First-principles data

Compound & Space group & Functional & min. optical phonon freq. at Γ (imag. as negative) [1/cm] & Mean phonon thermal conductivity κ$_{ph}$ at a temperature of 300 K [W/mK] & Average lattice thermal conductivity of the isotopically pure crystal at 300 K [W/mK] \\
\hline
Ga5BAs6 & Pmm2 & r²SCAN & 62.41 & 25.01 & 25.49 \\